With DFT-PBEsol, we obtain for Al4In2WO12 [P1] an alloy formation enthalpy from the R-3 parent compounds Al6WO12 and In6WO12 of 39.99 meV atom⁻¹.